Q: What does r²SCAN ΔSCF give for a Zn atom (with a share of the trapped electrons; neighbours O at 2.02, 2.02 and 2.03 Å; nearest metal In at 2.50 Å; 5.41 Å from the defect) at an O vacancy holding one H (charge -1; as H on metal; the missing O was bonded to 1 In and 3 Zn; nearest metals Zn at 1.7 Å, Zn at 1.9 Å, Zn at 2.6 Å, In at 3.1 Å and Ga at 3.3 Å) in InGaZnO4 (amorphous) (remark: not checked against measurements; a learned potential made the glass; metals trap two of the electrons, and in HSE06 such forms are almost never as stable as charge +1; without the cell's charged background, about 0.2 eV higher per unit of positive charge)?
A: The Zn 2p core-level binding energy shift relative to the Zn average in the defect-free film is 0.23 eV.